{"formula": "monoclinic Sc6Se2S3", "sg": "C2/m", "case": "(0 1 0)-oriented surface, film thickness 5.5 Å", "xc": "DFT-HSE06", "density of states within about 0.2 eV of the Fermi energy [states/eV per atom]": 0.507}